{"formula": "CoPd5", "sg": "R32, No. 155", "case": "at 12 GPa", "xc": "PBEsol", "net magnetic moment [μB per atom]": 0.64}
{"formula": "Co8Cr", "sg": "I4/mmm, No. 139", "case": "+2.4% uniaxial strain along [100], other dimensions held", "xc": "PBEsol", "remark": "doubtful", "net magnetic moment [μB per atom]": 0.99}
{"formula": "GdSn3", "sg": "P4/mmm, No. 123", "xc": "PBEsol+U+SOC", "net magnetic moment [μB per atom]": 0.00}
{"formula": "CsVAs2O7", "sg": "C2", "case": "+1.5% biaxial strain in the (010) plane", "xc": "PBEsol", "net magnetic moment [μB per atom]": 0.18}
{"formula": "KO3Ru", "sg": "P21/c, No. 14", "case": "+1% biaxial strain in the (001) plane", "xc": "LDA", "remark": "doubtful: the k-mesh, or the interpolation on it, may be too coarse", "net magnetic moment [μB per atom]": 0.05}
{"formula": "Hf5Os4Co", "sg": "P4/mmm", "case": "-3% biaxial strain in the (001) plane", "xc": "r2SCAN", "net magnetic moment [μB per atom]": 0.13}
{"formula": "hcp Fe", "case": "spins up-up-down", "xc": "WC", "net magnetic moment [μB per atom]": 0.00, "measured": "Fe (bcc, Im-3m): saturation moment per atom 2.2 μB"}
{"formula": "Fe6SiSn", "sg": "R-3m, No. 166", "xc": "LAK", "net magnetic moment [μB per atom]": 2.01}
{"formula": "Co3Ni3Pt2", "sg": "R-3m, No. 166", "xc": "PBEsol", "net magnetic moment [μB per atom]": 0.99}
{"formula": "Cl6CrCs2In", "sg": "Fm-3m, No. 225", "xc": "HSE06", "remark": "not the ground state", "net magnetic moment [μB per atom]": 0.30}
{"formula": "Fe2Rh8Zn2SnPb3", "sg": "I4/mmm", "case": "+1.6% uniaxial strain along [001]", "xc": "r2SCAN", "net magnetic moment [μB per atom]": 0.51}
{"formula": "CuNiO7V2", "sg": "C2, No. 5", "xc": "PBE+U", "net magnetic moment [μB per atom]": 0.00}